| Compound | Space group | Case | Method | Remark | Highest power factor over relaxation time (300 K) [×10¹⁰ W/(m K² s)] | Highest power factor over relaxation time (600 K) [×10¹⁰ W/(m K² s)] | Highest power factor over relaxation time (900 K) [×10¹⁰ W/(m K² s)] |
|---|---|---|---|---|---|---|---|
| rhombohedral germanium monotelluride | - | n-type conduction | r2SCAN + spin-orbit coupling | The undoped crystal's own electrons and holes change the coefficient by 10 μV/K or more up to 10¹⁸ per cm³ at 600 K and up to 10¹⁹ at 900 K, and the second set's often at heavier doping and lower temperature too. Those values hang on the gap, and on giving electrons and holes the same relaxation time. r2SCAN usually makes a gap too narrow. HSE06 gives these bands a gap of 0.61 eV | 55 | 190 | 370 |
| SmN | Fm-3m | holes | r2SCAN + spin-orbit coupling | The undoped crystal's own electrons and holes change the coefficient by 10 μV/K or more up to 10¹⁹ per cm³ at 300 K, up to 10²⁰ at 600 K and up to 10²⁰ at 900 K, and the second set's often at heavier doping and lower temperature too. Those values, of which some even have their sign reversed, hang on the gap, and on giving electrons and holes the same relaxation time. r2SCAN usually makes a gap too narrow. In the DFT code and without spin-orbit coupling, HSE06 gives these bands a gap of 0.65 eV | 28 | 93 | 160 |